Calculated properties

r2SCAN predicts that PtGe2 (I4/mmm) has a density of states within about 0.2 eV of the Fermi energy of 0.529 states/eV per atom and an average Fermi velocity of 6.390 10⁵ m/s.
WC gives ZnCo (P-6m2) (+2.25% biaxial strain in the (0001) plane) a density of states within about 0.2 eV of the Fermi energy of 1.148 states/eV per atom, an average Fermi velocity of 2.532 10⁵ m/s, an electron spin polarization in an energy window around E_F of -62.54 % and a maximum local spin moment of 1.346 μ_B.
PBEsol predicts that TiZr2HfN4 (Pmm2) has a density of states within about 0.2 eV of the Fermi energy of 0.289 states/eV per atom.
PBEsol predicts that ordered Hf0.8Zr0.2N (R-3m) (at 3 GPa) has a density of states within about 0.2 eV of the Fermi energy of 0.298 states/eV per atom.
PBE predicts that TiWO4 (Cmmm) (+3.6% uniaxial strain along [100]) has a density of states within about 0.2 eV of the Fermi energy of 0.643 states/eV per atom, an energy difference ΔE with respect to the unstrained lattice of 20.24 meV atom⁻¹ and a uniaxial tensile stress (negative in compression) of 16.22 GPa.
revPBE+D3(BJ) gives Pb4C3Ge (Amm2) (+2% uniaxial strain along [001]) a density of states within about 0.2 eV of the Fermi energy of 0.167 states/eV per atom.
PBE gives AgTi2 (I4/mmm) (+1% biaxial strain in the (001) plane) a density of states within about 0.2 eV of the Fermi energy of 0.628 states/eV per atom and an average Fermi velocity of 3.579 10⁵ m/s.
PBEsol gives NiPdSi2 (Pmc21) (+2% uniaxial strain along [001]) a density of states within about 0.2 eV of the Fermi energy of 0.290 states/eV per atom and a uniaxial tensile stress (negative in compression) of 2.978 GPa.